Compound	Space group	Case	Method	Remark	Result
gas-phase reaction SnH3(NH2) → SnH2 + NH3	-	-	transition-state theory on ωB97M-V//PBE0-D3(BJ)	not checked against measurements	log10 of the high-pressure-limit unimolecular rate constant k∞ in s⁻¹ at 200 °C -9.9; log10 of the high-pressure-limit unimolecular rate constant k∞ in s⁻¹ at 300 °C -5.9; log10 of the high-pressure-limit unimolecular rate constant k∞ in s⁻¹ at 400 °C -3.0
O vacancy in the interfacial region of orthorhombic HfO2(100) on amorphous SiO2	-	0.7 Å into the orthorhombic HfO2 from interface 1, total charge +1, reaction: H in the O vacancy → the vacancy + H on a nearby anion	HISS	one path at one site in one model; not checked against measurements	barrier for the forward reaction 3.26 eV; activation energy for the reverse reaction, Ea,r 0.44 eV; total-energy change from initial to final state 2.82 eV
wz-GaN	-	(0001) film, equibiaxial strain +2%, lowest known unconstrained path from this search for polarization switching in 48 f.u.	r2SCAN+rVV10	not checked against measurements	polarisation switching barrier 114.9 meV per formula unit
homogeneous gas-phase protolytic reaction between Zn(C2H5)2 and HCOOH producing Zn(C2H5)(HCOO) and C2H6	-	-	transition-state theory with Eckart tunneling on PBE0-D3(BJ)//ωB97X-D3(BJ)	the same calculation in ωB97M-V missed its lab check on rates	log10 of the bimolecular rate constant in cm³/(molecule·s) at 100 °C (high-pressure limit) -13.7; log10 of the bimolecular rate constant in cm³/(molecule·s) at 200 °C (high-pressure limit) -13.9; log10 of the bimolecular rate constant in cm³/(molecule·s) at 300 °C (high-pressure limit) -14.1; log10 of the bimolecular rate constant in cm³/(molecule·s) at 400 °C (high-pressure limit) -14.1
an isolated pair of neutral He and Zn atoms	-	lowest electronic state found, relative to the separate atoms	scalar-relativistic CCSD(T)	not checked against measurements	interaction energy at a separation of 0.6 Å 79.92 eV; interaction energy at a separation of 0.7 Å 49.16 eV; interaction energy at a separation of 0.8 Å 30.62 eV; interaction energy at a separation of 0.9 Å 19.39 eV; interaction energy at a separation of 1 Å 12.58 eV; interaction energy at a separation of 1.1 Å 8.428 eV
an O vacancy near the interface of amorphous HfO2 on amorphous InGaZn4O7	-	5.4 Å into the amorphous HfO2 from interface 1, at a site bonded to 3 Hf	HSE06 hybrid DFT	one site in one model; one charge is only metastable; this method missed its lab check	E(+1/0) − EV, with EV of amorphous InGaZn4O7 3.52 eV; thermodynamic transition level (+1/0), energy below the conduction band minimum of amorphous InGaZn4O7 -1.05 eV; E(+1/0) − EV, with EV of amorphous HfO2 3.38 eV; thermodynamic transition level (+1/0), energy below the conduction band minimum of amorphous HfO2 2.17 eV
Pt	Fm-3m	copper impurity atom on the (111) facet, Cu dopant occupying a surface Pt lattice site at the step foot, one dopant per 8.3 Å step length, non-reconstructed (332) vicinal slab, 12.8 Å terraces, close-packed B-step with a triangular microfacet	DFT (PBEsol)	-	vertical position with respect to the bulk-terminated step edge (positive upward) -2.14 angstrom; in-plane offset Δx from the unrelaxed step edge in the step-down direction 0.98 angstrom; shortest Cu-Pt interatomic distance 2.68 angstrom
slab of Si(110) whose top-layer atoms are each capped with one H	-	etch step (*Si)(*SiH)2Si(OH) + H2O(g) → (*Si)(*SiH)Si(OH)2 + *SiH2 (H2O breaking the Si-Si chain bond), A_cell = 1.25 nm²	HSE06-D3(BJ)//r2SCAN+rVV10	not checked against measurements	binding energy of the reactant to the surface (negative if bound) -0.34 eV; energy change on forming the product from the separated reactants 0.36 eV; product energy relative to the separated reactants at the best site found 0.23 eV
Al-for-Hf substitution in a metal-insulator-metal structure (TiN(111) electrodes, orthorhombic Hf0.5Zr0.5O2, 5.6 excess O per nm²)	-	o-phase Hf0.5Zr0.5O2, distance to outer electrode plane 3.1 Å (interface 1), site CN = 7 (O), 6.3×10¹³ cm⁻²	DFT (PBEsol)	one site in one model; the oxide holds a little charge at the Fermi level; only its sign was checked against measurements	change in electron barrier height, ΔΦB,n (positive = higher EWF) 0.11 eV
amorphous InGaZnO4 with a low mass density of 4.75 g cm⁻³	-	O atom (neighbours Ga at 1.83 Å (which has 4 O), Zn at 1.86 Å (3 O), Ga at 1.92 Å (3 O); 2.27 Å from the defect) at an O vacancy (charge 0; the missing O was bonded to 1 In, 1 Ga and 1 Zn; nearest metals Ga at 1.5 Å, In at 1.9 Å, Zn at 2.2 Å, Ga at 3.3 Å and Ga at 3.4 Å)	r2SCAN with half a core hole	such values missed their lab check; a learned potential made the glass	O K-edge absorption onset shift relative to the same atom without the defect -0.23 eV; E_centroid(with defect) − E_centroid(without defect) for the same atom's O K-edge absorption 0.00 eV
isolated slab with 6 metal-atom layers built from bulk P21/c HfO2 in the (001) orientation	-	surface oxygen replaced by fluorine (2 F per O), 1 O exchanged per side per 26 Å²	one-shot HSE06 on r2SCAN+rVV10 orbitals and geometries	not checked against measurements; the k-mesh can miss a band edge	average ionization potential of the two surfaces 8.31 eV; depth of the conduction band minimum below the vacuum level, averaged over both faces 2.58 eV; calculated E_gap (counting any surface states) 5.72 eV
reaction AlH2(CH3CH(CH3)O)* → AlH(CH3CH(CH3)O)* + H* on Al-terminated γ-TiAl(110)	-	-	r2SCAN+rVV10//rev-vdW-DF2	the same calculation in rev-vdW-DF2 missed its lab check; the saddle has no imaginary mode on a rigid slab; the slab's lower magnetic state isn't used	forward barrier Ea,fwd, referenced to the adsorbed reactant 0.05 eV; transition-state energy relative to the gas-phase reactant -2.62 eV
an isolated pair of neutral Sc and Xe atoms	-	lowest electronic state found, positive if the Xe end is positive	scalar-relativistic r2SCAN	-	μ(R = 3.25 Å) 2.26 D; μ(R = 3.5 Å) 1.71 D; μ(R = 3.75 Å) 1.22 D
am-Al2O3 with a surface OH concentration of 7.2 per nm²	-	C atom (bonded to 3 H and C; one of 3 alike) of intact adsorbed tBuCOOH, θ = 0.90 nm⁻²	PBEsol ΔSCF on r2SCAN+rVV10 geometries	one small patch, and a learned potential made the glass; the surface is metastable, as it has a lower form	C 1s binding energy (referenced to the vacuum level of the adsorbate-free surface, calibrated to one measured line) 290.34 eV
Mo(NtBu)2(NMe2)2 adsorbed on β-Si3N4(0001) with 6.0 NH2 and 6.0 NH per nm²	-	coverage 0.67 per nm², intact	r2SCAN+rVV10	-	length of the shortest N-H···N H-bond, measured from the surface H atom to the acceptor 2.31 angstrom; largest-magnitude change in Mo-N bond length on adsorption (signed) 0.014 angstrom
adatom of H on free-standing monolayer WSe2 (2H) under 2% biaxial tension	-	-	HSE06 hybrid DFT	the same atoms are lower as another defect; not checked against measurements	neutral defect formation energy referenced to H2 gas 1.97 eV